Relaxed structures from a DFT study of the reaction Ti(N(CH3)2)2Cl2* → Ti(N(CH3)2)Cl2* + N(CH3)2* on Al-terminated Al3Ti(110) precovered with 2.9 N(CH3)2 per nm²

They can include metastable forms and reference structures, such as a clean host or a free molecule. Learned potentials proposed many of the starting structures, and made any amorphous part.

A slab (Al66C8H24N4Ti18), relaxed in rev-vdW-DF2 with the first 48 atoms held:
120
Lattice="10.842 0 0 -2.7105 12.9145 0 0 0 27.5" pbc="T T F"
Al 1.355 2.152 6
Al 4.066 2.152 6
Al 6.776 2.152 6
Al 9.487 2.152 6
Al -1.355 6.457 6
Al 1.355 6.457 6
Al 4.066 6.457 6
Al 6.776 6.457 6
Al -1.355 10.762 6
Al 1.355 10.762 6
Al 4.066 10.762 6
Al 6.776 10.762 6
Al 0 0 7.355
Ti 2.71 0 7.355
Al 5.421 0 7.355
Ti 8.132 0 7.355
Ti 0 4.305 7.355
Al 2.71 4.305 7.355
Ti 5.421 4.305 7.355
Al 8.132 4.305 7.355
Al 0 8.61 7.355
Ti 2.71 8.61 7.355
Al 5.421 8.61 7.355
Ti 8.132 8.61 7.355
Al 1.355 2.152 8.71
Al 4.066 2.152 8.71
Al 6.776 2.152 8.71
Al 9.487 2.152 8.71
Al -1.355 6.457 8.71
Al 1.355 6.457 8.71
Al 4.066 6.457 8.71
Al 6.776 6.457 8.71
Al -1.355 10.762 8.71
Al 1.355 10.762 8.71
Al 4.066 10.762 8.71
Al 6.776 10.762 8.71
Ti 0 0 10.066
Al 2.71 0 10.066
Ti 5.421 0 10.066
Al 8.132 0 10.066
Al 0 4.305 10.066
Ti 2.71 4.305 10.066
Al 5.421 4.305 10.066
Ti 8.132 4.305 10.066
Ti 0 8.61 10.066
Al 2.71 8.61 10.066
Ti 5.421 8.61 10.066
Al 8.132 8.61 10.066
Al 1.349 2.144 11.396
Al 4.064 2.144 11.398
Al 6.767 2.155 11.382
Al 9.487 2.157 11.382
Al -1.338 6.464 11.391
Al 4.046 6.45 11.391
Al -1.364 10.765 11.416
Al 1.372 10.765 11.41
Al 4.086 10.755 11.425
Al 6.768 10.759 11.438
Al 1.353 6.455 11.496
Al 6.777 6.458 11.455
Ti 8.13 0.062 12.714
Ti -0.002 4.269 12.72
Ti 5.417 4.3 12.737
Ti 2.715 8.631 12.736
Ti 8.133 8.605 12.765
Ti 0 12.913 12.794
Al 2.694 4.262 12.862
Al 0.017 8.639 12.879
Al 8.139 4.352 12.968
Al 5.416 8.574 12.963
Al 2.726 12.909 12.98
Al 8.114 12.901 12.982
Al 1.351 2.142 14.045
Al 4.075 2.154 14.043
Al 6.764 2.193 14.01
Al 9.492 2.178 14.016
Al 4.102 6.352 14.061
Al 9.449 6.559 14.058
Al -1.359 10.739 14.073
Al 4.035 10.745 14.118
Al 6.812 10.722 14.136
Al 1.354 10.751 14.068
Al 1.364 6.426 14.34
Al 6.781 6.395 14.371
H 8.116 0.09 15.625
N 2.898 6.207 15.639
N -0.179 6.601 15.624
N 5.413 10.875 15.579
H 2.678 4.094 15.781
H -0.216 4.494 15.927
H 0.278 8.663 15.891
H 6.165 4.144 16.135
H 2.994 8.289 16.052
H 5.456 8.814 16.053
N 6.879 6.128 16.225
C 5.408 12.154 16.321
C 2.963 4.948 16.412
C -0.213 7.842 16.435
C -0.424 5.419 16.488
C 3.106 7.329 16.579
C 5.417 9.783 16.566
H 7.566 8.047 16.733
H -1.241 8.158 16.662
H 3.978 4.773 16.797
H 9.371 5.383 16.825
C 6.591 4.856 16.858
H 4.116 7.277 17.022
H 4.51 12.226 16.962
H 6.305 12.232 16.962
C 7.249 7.112 17.215
H 4.508 9.823 17.194
H 6.295 9.871 17.229
H 7.504 4.391 17.291
H 2.273 4.99 17.271
H 0.226 5.449 17.379
H 2.376 7.288 17.405
H 0.318 7.689 17.389
H 5.875 4.972 17.699
H 8.078 6.761 17.866
H 6.404 7.347 17.9
